1. I2 adsorbed on Al-terminated γ-TiAl(110): rev-vdW-DF2 closest I(ads)–Al(surf) contact 2.77 angstrom, internal I-I bond length of the adsorbate 3.06 angstrom
2. Al(CH3CH(CH2)CH3)3I adsorbed on a (110)-oriented, aluminum-terminated Al3Ta substrate: rev-vdW-DF2 closest I(ads)–Al(surf) contact 2.76 angstrom, longest Al-C bond length in the adsorbate 2.04 angstrom, longest intra-adsorbate C-C bond length 1.54 angstrom, length of the Al–I bond in the adsorbed state 2.88 angstrom